As4Fe3Zn3 in No. 25
functional: r2SCAN+rVV10
ρ_calc: 6.53 g/cm^3
energy relative to the most stable decomposition products: 84 meV atom⁻¹
cohesion energy: 3.28 eV/atom
D(EF): 0.29 per eV per atom

O6Os2Ru in No. 136
functional: DFT-r2SCAN
remark: the magnetic order is undecided
magnetic moment: 0.01 μ_B/atom

Cu3O4Si in No. 121
functional: spin-polarised G₀W₀@HSE06 (with r2SCAN+U's spin-orbit coupling added)
conduction-band-edge exchange splitting ΔEex (G₀W₀/HSE06 + SOC): 0.00 eV
QP band gap Eg (G0W0/HSE06, with SOC): 1.40 eV
offset of the lowest unoccupied d level above the conduction band edge from HSE06-based G₀W₀ including spin-orbit coupling: 0.00 eV

BeCN2 in Pc
functional: DFT-HSE06
calculated energy band gap: 3.08 eV